DD-r2SCAN run on ordered Hf0.5Zr0.5O2 (Pc), Mg substituting for Hf, spin magnetic moments of 0 and 1 μB in charge states 0 and -1, respectively (remark: the same atoms are lower as another defect; one charge is never the lowest (negative U)) finished: E(0/-1) - E_VBM = 1.85 eV, E_CBM - E(0/-1) = 4.48 eV
DD-RSH-CAM run on β-gallium oxide (C2/m), vanadium substituting for Ga, Wyckoff letter i, multiplicity 4, bonded to 6 O, mean bond length 2.00 Å finished: dNN(V–O) at q = +2 = 1.68 angstrom, V displacement from the ideal lattice site, charge state +2 = 0.19 angstrom, dNN(V–O) at q = +1 = 1.85 angstrom, V displacement from the ideal lattice site, charge state +1 = 0.02 angstrom, dNN(V–O) at q = 0 = 1.95 angstrom, V displacement from the ideal lattice site, charge state 0 = 0.02 angstrom
transition-state theory on optB88-vdW//r2SCAN+rVV10 run on clean Ru(0001) surface, (cyclopentadienyl)tris(dimethylamido)hafnium adsorbed on a full inhibitor layer of trimethylamine (bound by NMe3 → C3H8N* + ½ H2; 3.2 per nm²), less one molecule per cell,, lateral cell area: 1.57 nm² (remark: not checked against measurements; with estimated vibrations) finished: Arrhenius activation energy for molecular desorption (250 °C) = 1.08 eV, log10 of the molecular desorption rate constant in s⁻¹ at 150 °C = 6.3, log10 of the molecular desorption rate constant in s⁻¹ at 250 °C = 8.7, log10 of the molecular desorption rate constant in s⁻¹ at 350 °C = 10.4
DFT (PBEsol) run on Al2O3 (amorphous, surface OH: 7.2 nm⁻²), band of the bend of OH bonded to Al (one mode per cell) at the reacting site before the step O-H* + SiMe3(NMe2) → O-SiMe3* + HNMe2, lateral cell size 1.1 nm² (remark: not checked against measurements; one small patch, and a learned potential made the glass) finished: infrared intensity per cell for polarization perpendicular to the surface = 100 km/mol
r2SCAN meta-GGA run on tetragonal WSi2 (I4/mmm) (remark: not checked against measurements) finished: electron-phonon coupling strength λ = 0.0860, electron–phonon transport coupling parameter λtr for current along a = 0.0856, λtr,c = 0.0707, ω_log = 26.1 meV
RPBE + transition-state theory with r2SCAN vibrations run on Pt2Si (I4/mmm), interstitial Pt (remark: the same calculation in r2SCAN missed its lab check on diffusion in compounds) finished: log₁₀ of the defect's own diffusivity parallel to c (cm²/s, not multiplied by defect concentration) at 300 °C = -7.6
RPBE + a wind-force scattering model run on ZrAl (Cmcm), jump of one host Al atom into a neighboring Al vacancy, 3.37 Å jump with fractional vector 1, 0, 0 (remark: the same calculation in r2SCAN missed its lab check; not relaxed in its magnetic state; the calculated sign isn't robust; its sign is often wrong in transition metals) finished: electron-wind parameter K = ρZ_wind for I ∥ jump vector, counted negative when the wind drives the atom along the electron flow = 57 μΩ cm
LAK on r2SCAN geometries run on a-InGaZnO4 (low density, 5.53 g/cc), Zn atom (bonded to 5 O at 1.97 to 2.42 Å), sample 1, generated by quenching, no defect introduced (remark: such values missed their lab check; a learned potential made the glass) finished: ⁶⁷Zn quadrupolar coupling constant C_Q = 16.2 MHz
r2SCAN-D4//ωB97X-D3(BJ) run on addition reaction VOCl3 + CH3OH → V(CH3O)(OH)Cl3 in the gas phase (remark: not checked against measurements) finished: ΔHr(T = 298 K) = 17.7 kJ mol⁻¹
transition-state theory on optB88-vdW//r2SCAN+rVV10 run on native copper oxide modeled as Cu2O(100) with 5.6 bridging OH nm⁻², reaction O-H* + HfCl4 → O-HfCl3* + HCl at a full inhibitor layer of aniline (bound by aniline + OH* → C6H6N* + H2O; 4.2 per nm²), less one molecule per cell,, 1.43 nm² slab cell, gas phase at 10 Pa (remark: not checked against measurements; with estimated vibrations) finished: common logarithm of the net per-site reaction rate in s⁻¹ at 150 °C, competition from other reactions ignored = 4.0, common logarithm of the net per-site reaction rate in s⁻¹ at 250 °C, competition from other reactions ignored = 4.0, common logarithm of the net per-site reaction rate in s⁻¹ at 350 °C, competition from other reactions ignored = 3.8
r2SCAN molecular dynamics run on amorphous Si3N4 with NH2 and NH (rearranged configuration), one impact of a neutral 15 eV Ar atom, perpendicular impact on a slab at 0 K, lateral offsets of 1.12 Å from N lying 4.2 Å below the uppermost host atom and 0.41 Å from Si lying 5.2 Å below it, depth negative above that atom (remark: the total energy wasn't well conserved; one trajectory, not a mean; a learned potential made the glass) finished: increase in potential energy at t = 47.8 fs = 4.67 eV, increase in potential energy at t = 50.8 fs = 5.51 eV, increase in potential energy at t = 95.8 fs = 7.77 eV, increase in potential energy at t = 157.3 fs = 6.57 eV, increase in potential energy at t = 194.8 fs = 5.02 eV, increase in potential energy at t = 245.8 fs = 3.45 eV
harmonic transition-state theory on optB88-vdW//rev-vdW-DF2 run on Ti(NH)I2* fragmentation step giving TiI2* + NH* on a TiN(100) slab with an N/Ti mixed termination (remark: the same calculation in rev-vdW-DF2 missed its lab check on barriers; the saddle has no imaginary mode on a rigid slab) finished: log10 of the forward rate constant in s⁻¹ at 200 °C = -13.9, log10 of the forward rate constant in s⁻¹ at 300 °C = -9.2, log10 of the forward rate constant in s⁻¹ at 400 °C = -5.9, log10 kb (s⁻¹ per site, unit coverages) at 300 °C = 7.9
r2SCAN meta-GGA run on amorphous In-Ga-Zn-O (In:Ga:Zn = 1:1:4), O atom (of a hydroxyl; neighbours Zn at 2.00 Å (which has 4 O), In at 2.28 Å (5 O), In at 2.42 Å (3 O); H at 0.979 Å; 0.98 Å from the defect) at interstitial H (charge -1; as a hydroxyl; nearest metals Zn at 2.5 Å, Zn at 2.6 Å, In at 2.7 Å, In at 2.8 Å and Zn at 2.9 Å) (remark: such values missed their lab check; a learned potential made the glass; it may ionize in a larger cell; metals trap two of the electrons, and in HSE06 such forms are almost never as stable as charge +1) finished: ¹⁷O quadrupolar coupling constant C_Q = -5.63 MHz, ηQ = 0.22
transition-state theory on optB88-vdW//r2SCAN+rVV10 (no better than guessing on published processes) run on bare C54-TiSi2(001) versus amorphous SiO2 with 4.1 OH per nm², initial uptake of HfCl4 after the inhibitor butanethiol (100 Pa; a full layer wherever it stays), precursor at 10 Pa (remark: r2SCAN+rVV10 missed its lab check on sticking probabilities; first steps on ideal surfaces, not a film's selectivity; one patch of a glass that a learned potential made; the limits are for a further step that takes 1 s or no time; the slab has a lower form; this approach missed its lab check on selectivity; uptake on TiSi2(001) is rough) finished: lower limit of log10 of the uptake rate on TiSi2(001) over that on SiO2 at 150 °C = -34.1, lower limit of log10 of the uptake rate on TiSi2(001) over that on SiO2 at 250 °C = -31.0, lower limit of log10 of the uptake rate on TiSi2(001) over that on SiO2 at 350 °C = -28.8, log10 of the TiSi2(001)/SiO2 uptake rate ratio, upper limit, at 150 °C = -30.3, log10 of the TiSi2(001)/SiO2 uptake rate ratio, upper limit, at 250 °C = -25.4, log10 of the TiSi2(001)/SiO2 uptake rate ratio, upper limit, at 350 °C = -22.0
r2SCAN on r2SCAN+rVV10 geometries run on pristine NiAl (110) facet, surface Ni atom (bonded to H, 6 Al and 4 Ni; 0.2 Å below the adsorbate-free surface's top heavy atom; one of 2 alike) beside reacted HBr (split into Br (on Al and Ni) and H (on Ni)), adsorbate coverage of 1.08 per nm² (remark: other products may be lower) finished: ground-state q_Bader(Ni) = -1.46 e, Bader charge of Ni with the core hole (hole charge included) = -0.69 e
r2SCAN+rVV10 run on hydrogen-terminated Ge(111) surface, reaction Si3H8(g) + H* → Si2H5* + SiH4(g) (exchange with a surface group; the molecule's Si atom gives one of its own H atoms to the leaving group, and takes the surface's) at a surface Ge atom, 1.25 nm² slab cell finished: νi(TS), lower bound = 122 cm^-1
B2GP-PLYP-D3(BJ)//ωB97X-D3(BJ) run on the gas-phase dissociation AlH2F → AlHF + H (remark: not checked against measurements) finished: BDE(0 K) = 3.51 eV
RPBE run on hcp-Ti symmetric tilt GB, GB plane (20-21), tilt axis [1-210] (remark: not checked against measurements) finished: work of separation = 3.29 J/m2
transition-state theory on rev-vdW-DF2//r2SCAN+rVV10 (no better than guessing on published processes) run on bare W(110) versus 4H-SiC(0001), with one H on each top Si atom, initial uptake of tetrakis(dimethylamido)hafnium after the inhibitor aniline (100 Pa; a layer with a one-molecule gap in each cell wherever it stays), p_precursor = 10 Pa (remark: this method missed its lab check on sticking probabilities; first steps on ideal surfaces, not a film's selectivity; this approach missed its lab check on selectivity; uptake on H-terminated SiC is rough; uptake on W(110) may be too high) finished: log10 of the uptake rate on W(110) over that on H-terminated SiC (150 °C) = 15.1, log10 of the uptake rate on W(110) over that on H-terminated SiC (250 °C) = 14.0, log10 of the uptake rate on W(110) over that on H-terminated SiC (350 °C) = 13.2
ωB97M-V//ωB97X-D3(BJ) run on dissociative electron capture by gaseous NiHBr to give NiBr + H⁻ (remark: not checked against measurements) finished: thermochemical threshold Eth(0 K) = 1.50 eV
DFT-LDA run on Pca2₁ Hf0.5Zr0.5O2 with Y on 3.12% and Ta on 3.12% of the cation sites, 0 GPa, Hf15Zr15YTaO64 quasirandom supercell, single configuration (remark: not checked against measurements) finished: calculated bandgap (counting any defect levels) = 3.70 eV
HSE06 hybrid DFT run on baddeleyite-type hafnium oxide, interstitial N atom, spin magnetic moments of 1 and 0 μB in charge states -2 and -3, respectively (remark: one charge is never the lowest (negative U); the same atoms are lower as another defect; the carrier changes its orbital on the way; the host also self-traps holes; such barriers missed their lab check, and real ones can be far lower) finished: hole capture barrier from Marcus theory (initial charge state -3) = 0.21 eV
r2SCAN meta-GGA run on P-4m2 phase of Si3Ge with gallium substituted for 2.08% of its silicon atoms (7.5×10²⁰ dopants per cm³), ordered alloy, periodic array of neutral dopants, site beside 2 Si and 2 Ge, at the undoped r2SCAN lattice, site symmetry mm2, no spin-orbit coupling (remark: not checked against measurements; another form is close in energy, and other methods may prefer it) finished: folding-corrected band slope dE/dk at the Fermi surface relative to the undoped band's = 0.99, Bloch character of the unfolded band at the Fermi energy = 92 %, contribution of gallium orbitals to the band on the Fermi surface (FS) = 4.9 %, replaced-atom character of the undoped band at the Fermi surface = 1.4 %
scalar-relativistic CCSD(T) run on an isolated pair of neutral As and Y atoms, lowest electronic state found, classical scattering by the repulsive part of the potential, by centre-of-mass energy (remark: not checked against measurements; less sure, as one determinant describes the pair poorly) finished: momentum transfer cross-section σmt at a collision energy of 100 eV = 4.59 Å², momentum transfer cross-section σmt at a collision energy of 300 eV = 2.78 Å², momentum transfer cross-section σmt at a collision energy of 1000 eV = 1.47 Å², momentum transfer cross-section σmt at a collision energy of 3000 eV = 0.781 Å²
r2SCAN meta-GGA run on WC-type tantalum nitride, P substituting for Ta (remark: not checked against measurements) finished: defect relaxation volume = 0.8 Å^3, on-site magnetic moment of the solute = 0.0 Bohr magnetons, ΔM_tot (defective minus pristine cell) = 0.3 Bohr magnetons, dE_f/dε for biaxial strain in the (001) plane, tension positive = -38 meV/%, lowest slope of formation energy vs. tensile strain among defect orientations, uniaxial stress along [100] = -17 meV/%, strain derivative of the defect formation energy for uniaxial stress along [100] (tensile strain positive), maximum over defect orientations = -6 meV/%
DFT (PBEsol) run on ZB AlN containing 25% calcium and 12.5% vanadium (cation basis), 0 GPa, Al30Ca12V6N48 quasirandom supercell, single configuration (remark: not checked against measurements) finished: energy relative to the rock salt phase = -105.4 meV per formula unit
r2SCAN+rVV10//rev-vdW-DF2 run on SiH-covered Ni-terminated δ-Ni2Si(100), indexed with b < a < c, simulation cell of 1.05 nm² in the surface plane (remark: not checked against measurements; lies above a mixture of thinner and denser layers in rev-vdW-DF2) finished: mean formation energy per adsorbate at 3.8 per nm², against SiH4(g) and H2(g) = -1.05 eV, mean formation energy per adsorbate at 5.7 per nm², against SiH4(g) and H2(g) = -1.05 eV
r2SCAN meta-GGA run on rock-salt yttrium monotelluride, structure optimized with r2SCAN (remark: without dispersion, so weakly bound layers or chains may lie too far apart; the lattice has imaginary phonons at 295 K in one or more functionals) finished: ⟨vF⟩ = 8.36 ×10⁵ m/s
DD-RSH-CAM run on tetragonal BaTiO3 (P4mm), B on O's site, on the 1b site with 2 Ti neighbours at a mean 2.05 Å (remark: the perfect host is probably unstable at 0 K; this charge state isn't settled) finished: dNN(B–Ti) at q = -3 = 1.97 angstrom, B displacement from the ideal lattice site, charge state -3 = 0.14 angstrom
ωB97M-V without VV10//ωB97X-D3(BJ) run on gaseous Sb(OMe), name: methoxoantimony finished: magnitude of the dipole moment = 1.18 D
PBE0-D3(BJ)//ωB97X-D3(BJ) run on gas-phase dissociative ionization e⁻ + InMe2(OCH2CF3) → InMe2⁺ + OCH2CF3 + 2 e⁻ (remark: not checked against measurements) finished: thermochemical threshold Eth(0 K) = 9.30 eV
rev-vdW-DF2 run on splitting of chemisorbed CH3C(CH)NH into adsorbed CH3C(CH)N and a hydrogen adatom on Si-terminated CoSi2(111) finished: d(N–H) at the transition state for the bond being cleaved = 1.42 angstrom, ν_imag of the transition state (magnitude, slab frozen) = 1186 cm^-1, net Bader charge on the adsorbate in the activated complex = -1.54 e, ZPVE correction to the forward barrier height = -0.18 eV